formula; space group; theory; remark; total-energy difference E − E(ordered F-43m) [meV per atom]
MnPtSb; P4/nmm, No. 129; PET-OMat-S (machine-learned potential); -; 228.2
TiSiO4; Pmma, No. 51; HSE06+D3(BJ); doubtful: it includes the strain energy of another functional's geometry; 16.41
ZrNF; P4/nmm, No. 129; revPBE; -; -190.0
LiPbTiH6; P42/mmc, No. 131; vdW-DF-cx; doubtful: it includes the strain energy of another functional's geometry; 32.83
BaSrHfZrO6; P42/mmc, No. 131; DFT-PBE; doubtful: it includes the strain energy of another functional's geometry; 0.303
BaCaLuAsO6; P4/nmm; PBE+D3(BJ); doubtful: it includes the strain energy of another functional's geometry; -13.23
CsRbSnI6; P42/mmc; DFT-PBEsol; -; -0.241
LaPbAlTiO6; P4/nmm, No. 129; SCAN; doubtful: it includes the strain energy of another functional's geometry; 9.287